Calculated properties

formula, system, functional, remark, result
C at a subsurface interstitial site of Si-terminated TaSi2(10-12), "1.0 C atoms/nm², most stable site 2.15 to 4.3 Å deep", rev-vdW-DF2, -, "vibrational wavenumber of C in the frozen host (lowest of its three modes) 399 1/cm; C vib. freq. (fixed host, 2nd highest of 3 modes) 739 1/cm; highest of the three C normal-mode frequencies in a rigid host 835 1/cm"
amorphous SiO2 with 4.1 OH per nm², "reaction [C2H5O]* + MoF6 → F* + [C2H5O]MoF5 at a full inhibitor layer of ethanol (bound by EtOH + OH* → C2H5O* + H2O; 3.4 per nm²), 1.45 nm² cell", rev-vdW-DF2//r²SCAN+rVV10, not checked against measurements; one patch of a glass that a learned potential made; the slab has a lower form, "TS energy relative to separated reactants 0.60 eV; energy barrier with respect to the adsorbed state 0.90 eV; reaction energy to the adsorbed products, relative to the separated reactants -0.97 eV; ΔE_rxn (separated reactants → separated products) -0.46 eV"
"In-Ga-Zn oxide (amorphous, 5:1:6 metal atomic ratio)", "O atom (bonded to 2 In and 2 Zn; 3.64 Å from the defect) (the lower in shift of 2 such) at an O vacancy holding one H (charge -1; as H on metal; the missing O was bonded to 1 In, 1 Ga and 1 Zn; nearest metals In at 1.7 Å, In at 2.0 Å, In at 2.3 Å, Zn at 2.3 Å and Zn at 3.7 Å)", r2SCAN, "not checked against measurements; a learned potential made the glass; the structure isn't a minimum in HSE06; metals trap two of the electrons, and in HSE06 such forms are almost never as stable as charge +1; without the cell's charged background, about 0.2 eV higher per unit of positive charge; with the core hole its sign may differ", initial-state O 1s core-level shift (CLS) from the mean O binding energy in the defect-free film 0.17 eV; initial-state O 1s core-level binding energy shift relative to the same atom in the defect-free structure -0.01 eV
"wurtzite AlN alloyed with Ca and Hf at 16.7% and 16.7% of the cation sites, respectively", "(0001) film at +1% biaxial strain, one quasi-random Al32Ca8Hf8N48 cell, single domain", r²SCAN+rVV10, -, clamped-ion piezoelectric constant e33 -0.45 C m⁻²; ion-relaxation contribution to e33 2.42 C m⁻²; clamped-ion elastic constant C33 362 GPa